First-principles data

1. InAl2P2As in I-4m2: PET-OMAD-S (machine-learned potential) B0 71 GPa
2. ZrCu2In in Fm-3m, at 8 GPa: GGA-PBEsol B0 168 GPa
3. Rh-Pt-Al compound RhPtAl2 in Pmmm: MACE-MPA-0 (machine-learned potential) B0 198 GPa
4. BaRaZrSnO6 in F-43m: LDA B0 170 GPa